First-principles data

[LAK] SnAg4Li2Ge (P4/mmm), 1/1 SL (remark: doubtful: it includes the strain energy of another functional's geometry): enthalpy of formation = -0.02 eV atom⁻¹
[r2SCAN+D3(BJ)] Ga6As4BiSb (P-4m2), 1/1 SL (remark: doubtful: it includes the strain energy of another functional's geometry): enthalpy of formation = -0.28 eV atom⁻¹
[r2SCAN+D4] ordered In0.5Ga0.5Te, 2D sheet: enthalpy of formation = -0.37 eV atom⁻¹
[MACE-MPA-0 (machine-learned potential)] AlScCu2O4 (P-6m2), 2/2 SL: enthalpy of formation = -2.29 eV atom⁻¹
[SevenNet-0 (machine-learned potential)] Zn2C2Co3Ni3 (R-3m), 1/1 SL: enthalpy of formation = -0.10 eV atom⁻¹
[DFT-r2SCAN] Al2InAs2P (P3m1): enthalpy of formation = -0.55 eV atom⁻¹
[DFT-PBE] SiGeTeS3 (P1), 1/1 SL: enthalpy of formation = -0.35 eV atom⁻¹
[RPBE] chalcopyrite zinc tin antimonide (remark: doubtful: it includes the strain energy of another functional's geometry): enthalpy of formation = -0.07 eV atom⁻¹
[MACE-MPA-0+D3(BJ) (machine-learned potential)] CuBa2O2Br (R-3m): enthalpy of formation = -2.21 eV atom⁻¹
[DFT-PBEsol] GaAlBiSb (P3m1), 2 + 2 superlattice: enthalpy of formation = 0.00 eV atom⁻¹
[optB88-vdW] Hf2S2TeSe (P3m1) (remark: doubtful: it includes the strain energy of another functional's geometry): enthalpy of formation = -1.47 eV atom⁻¹
[PET-OMat-S (machine-learned potential)] full-Heusler AlFe2V: enthalpy of formation = -0.43 eV atom⁻¹
[DFT-PBE] SnPbSTe (R3m): enthalpy of formation = -0.39 eV atom⁻¹
[SCAN] ordered In0.5Ga0.5S, 2D sheet (remark: doubtful: it includes the strain energy of another functional's geometry): enthalpy of formation = -0.70 eV atom⁻¹
[DFT-PBEsol] Ni2PtPdGe4 (Pm), 1/1 SL (remark: doubtful: it includes the strain energy of another functional's geometry): enthalpy of formation = -0.42 eV atom⁻¹
[MACE-MPA-0 (machine-learned potential)] CrTiN2 (P4/nmm), 2/2 SL (remark: not the ground state): enthalpy of formation = -1.11 eV atom⁻¹
[rev-vdW-DF2] SnGe3Te2Se2 (Pm): enthalpy of formation = -0.17 eV atom⁻¹
[DFT-PBEsol] Cd3ZnS2TeSe (Pm), 2 + 2 superlattice (remark: doubtful: it includes the strain energy of another functional's geometry): enthalpy of formation = -0.54 eV atom⁻¹
[DFT-PBE] TiSiGe2 (P-4m2), 3/3 SL: enthalpy of formation = 0.26 eV atom⁻¹
[SevenNet-0 (machine-learned potential)] AlInO3 (Cm): enthalpy of formation = -2.19 eV atom⁻¹
[MACE-MPA-0 (machine-learned potential)] Cu3PtNiCo (P3m1), 1/1 SL: enthalpy of formation = 0.01 eV atom⁻¹
[DFT-PBEsol] Al2In2SbAsP2 (Pmm2), 3/3 SL: enthalpy of formation = -0.25 eV atom⁻¹
[DFT-PBEsol] VTaC2 (Imm2): enthalpy of formation = -0.16 eV atom⁻¹
[PET-OMat-S (machine-learned potential)] CoPt2Ni (Pmmm): enthalpy of formation = -0.10 eV atom⁻¹
[DFT-r2SCAN] Ta2HfNbV2C4 (Pm), 1 + 1 superlattice: enthalpy of formation = -0.67 eV atom⁻¹
[DFT-PBE] Bi4Sn4AuPd (C2), 1/1 SL (remark: doubtful: it includes the strain energy of another functional's geometry): enthalpy of formation = -0.09 eV atom⁻¹
[DFT-PBE] NbTaY2O8 (P2), 1/1 SL (remark: doubtful: it includes the strain energy of another functional's geometry): enthalpy of formation = -3.25 eV atom⁻¹
[DFT-r2SCAN] C15 CaIr2 (Fd-3m) (remark: doubtful: it includes the strain energy of another functional's geometry): enthalpy of formation = -0.52 eV atom⁻¹
[MACE-MPA-0+D3(BJ) (machine-learned potential)] SnZrSrBaO6 (P4mm), 1/1 SL: enthalpy of formation = -2.96 eV atom⁻¹
[DFT-PBE] SnAu2Y2Ge (P3m1), 1/1 SL: enthalpy of formation = -0.83 eV atom⁻¹
[PW91] γ-Ni3Mo: enthalpy of formation = -0.11 eV atom⁻¹
[WC] Mg2CaSb2 (P-3m1): enthalpy of formation = -0.74 eV atom⁻¹